First-principles data

SiO2(101) (α-cristobalite, 4.9 single silanols/nm²), band of the bend of CH bonded to two C and Ru (mixed with the C-C stretch of CH bonded to two C and Ru; the 3rd highest in wavenumber of 5 such; 2 modes per cell) at the reacting site after the step O-H* + RuCp2 → O-Ru(C5H5)* + CpH, lateral cell size 1.6 nm² by rev-vdW-DF2 (remark: such values missed their lab check in r2SCAN+rVV10; the product may have lower forms) -> intensity-weighted mean harmonic frequency 1027 cm^-1